DFT (PBEsol) gives cubic Bi3Pt4La4Sb (P-43m, no. 215) an aggregate shear-wave velocity V_S of 1.818 km/s and an elastic-constant Debye temperature T_D of 203.0 K.

PET-MAD-S 1.6 (machine-learned potential) gives monoclinic Ga2AlAu3Te6 (Cm, no. 8) an aggregate shear-wave velocity V_S of 1.463 km/s and an elastic-constant Debye temperature T_D of 156.6 K.

MACE-MPA-0 (machine-learned potential) gives AlIn5WO12 (P1) an aggregate shear-wave velocity V_S of 2.953 km/s and an elastic-constant Debye temperature T_D of 426.7 K.

DFT (PBEsol) predicts that monoclinic ordered Al0.25Ga0.75P0.5As0.5 (Pm, no. 6) has an aggregate shear-wave velocity V_S of 3.268 km/s and an elastic-constant Debye temperature T_D of 389.0 K.